Calculated properties

We ran HSE06-D3(BJ)//r2SCAN+rVV10 on the etch step (*O)3SiH + HF(g) + H2O(g) → (*O)2SiHF + *OH + H2O(g) (HF breaking the Si-O back bond, with H2O as the proton's relay) on hydroxylated (101) face of α-cristobalite (SiO2) bearing 4.9 Q³ silanols per nm² (1.63 nm² supercell) and found that its calculated thin-slab bandgap (before the etch step, surface states included) is 7.73 eV, its slab HOMO energy vs. vacuum before the reaction step is -9.00 eV, its energy of the lowest unoccupied state of the initial slab, referenced to vacuum is -1.27 eV, its calculated thin-slab band gap including surface states at the transition state is 6.53 eV, its calculated electronic gap of the thin product slab (surface states included, no gas-phase products present) is 7.49 eV and its vacuum-aligned highest occupied level of the product slab, free of gaseous products is -8.75 eV.